vdW-DF-cx predicts that Hf₃O₈V (space group Pmmm) has a net magnetization of 0.1 μ_B/atom.

EAM (force field) gives Pt2AuAg (space group P2/m) (+1.5% biaxial strain in the (001) plane) an E_strained − E_unstrained of 5.364 meV per atom and a mean in-plane normal stress in the tension-positive convention of 3.535 GPa.

SevenNet-0 (machine-learned potential) gives Al₈Ti₃W (space group Amm2) a formation energy per atom of -0.4 eV per atom.

SevenNet-l3i5 (machine-learned potential) predicts that O₅Rb₂Sn₂ (space group P4/mmm) has a VRH shear modulus G of 36.78 GPa, a Hill-averaged Young's modulus of 94.79 GPa, a C11 of 145.9 GPa, a C12 of 109.9 GPa, a C13 of 33.04 GPa and a C33 of 88.88 GPa.

PBE predicts that O₄TiZr (space group I4̄m2) (+3% uniaxial strain along [001]) has a unit-cell edge length a of 3.882 Å, a lattice constant c of 10.57 Å, a crystal density of 4.235 g/cm³, an average nearest-neighbor distance of 2.005 Å, a shortest Ti–neighbor distance in the first coordination shell of 1.986 Å and a distance from titanium to the furthest atom in its first coordination sphere of 2.015 Å. Measurements on unstrained O4TiZr (orthorhombic, Pbcn) find a density of 5.06 g/cm³.

PBE gives La₄P₂S₃ (space group P6̄m2) a formation energy per atom of -1.7 eV per atom.

PBEsol predicts that Al₂Bi₃O₉Ti (space group P4/mmm) has a volume of 11 Å3/atom.

r2SCAN gives O₆RuSr₂Ti (space group I4/m) a density of states within about 0.2 eV of the Fermi energy of 0.595 states/eV per atom.

PET-OMat-S (machine-learned potential) gives CCrMo (space group I4̄m2) a K0 of 205 GPa.

PET-OMat-S (machine-learned potential) predicts that GeSi₃Ti₂V₂ (space group Pm) has a VRH shear modulus G of 79.10 GPa, a Hill-averaged Young's modulus of 201.6 GPa, a Poisson's ratio νH in the Hill approximation of 0.274, a polycrystalline longitudinal elastic wave velocity vl of 7.052 km s⁻¹, a shear sound speed (polycrystalline) of 3.932 km s⁻¹ and a Debye temperature from elastic wave velocities of 536.0 K.

PBEsol predicts that CuGeIn₂O₆ (space group P6̄m2) (+2.4% biaxial strain in the (0001) plane) has a net magnetization of 0.1 μ_B/atom.

PBE predicts that Cr₉IrPt₂Sc₂ (space group Cmcm) has a unit-cell edge length a of 12.49 Å, a cell parameter along the b axis of 7.717 Å and a lattice constant c of 8.365 Å.

SevenNet-l3i5 (machine-learned potential) predicts that Ba₂HfO₆Pb (space group P4/mmm) has a K0 of 126 GPa.

PBEsol predicts that TiIrO4 (space group P21/c) (-0.5% uniaxial strain along [001]) has a volume of 11 Å3/atom.

LDA gives AgInTi₂ (space group P4mm) (remark: doubtful: the cell is unstable against strain in DFT) a C11 of 105.2 GPa, a C12 of 166.0 GPa, a C13 of 107.8 GPa, a C33 of 144.7 GPa and a C44 of 82.63 GPa.

PBEsol gives CoMn (space group Pm3̄m) (+1.5% biaxial strain in the (111) plane) a unit-cell edge length a of 2.829 Å, a crystal density of 8.352 g/cm³, an average nearest-neighbor distance of 2.412 Å, a shortest Mn–neighbor distance in the first coordination shell of 2.412 Å, a distance from manganese to the furthest atom in its first coordination sphere of 2.463 Å and a strain perpendicular to the (111) plane of -0.850 %.